We ran PBEsol on ordered AlP0.625Sb0.375 (space group Amm2, orthorhombic) (remark: doubtful) and found that its CBM effective mass is 0.33 m0.
We ran rVV10 on C16H10HgN4O2 (space group P-1, triclinic) (P = 1.5 GPa) and found that its CBM effective mass is 0.81 m0.
We ran PBEsol on Zr2Mo3WO16 (space group P1) (-0.5% biaxial strain in the (001) plane) (remark: doubtful) and found that its CBM effective mass is 1.85 m0.
We ran PBEsol on Sc4CdP4Se (space group R3m, rhombohedral) and found that its CBM effective mass is 2.45 m0.